Formula; Symmetry; Theory; Remark; Result
B4 Ti1; Immm; r2SCAN; -; energy of formation -0.3 eV/atom
As2 In2 Te1 Zn1; Pmn21; r2SCAN; -; "density 5.55 g/cm³; energy above competing phases 6 meV/atom"
TaSe; P-3m1; r2SCAN+rVV10; the magnetic order is undecided; "largest atomic moment 0.05 μB; magnetisation 0.02 T; size of the spin polarisation at Fermi level 40 %; lead of parallel spins over the best other order 1 meV per magnetic atom"
Al2 Co2 S5; P1; r2SCAN+rVV10; -; volume 20 Å³/atom
Co1 Ni1 O2; R-3m; HSE06; -; computed band gap 3.6 eV
Co1 F1 O2 Sr1; P21/m; HSE06; -; energy of formation -2.5 eV/atom
Ga1 Mg1 O4 Sc1; Imma; r2SCAN+U; -; computed band gap 4.1 eV
Co1 Mn3 P3; Pm; r2SCAN+rVV10; -; energy of formation -0.6 eV/atom